Simulation summary

At the GGA-PBEsol level, ordered In0.4Al0.4Ga0.2P (space group C2, No. 5) shows a mean distance from the P site to its 4 nearest neighbours of 2.434 Å.